Simulation summary

GaGe2Sb (I-42d), at 4.5 GPa
functional: PBEsol
minimum optical phonon frequency ω$_{min}$ at the Γ point (imaginary modes negative): 42.59 cm⁻¹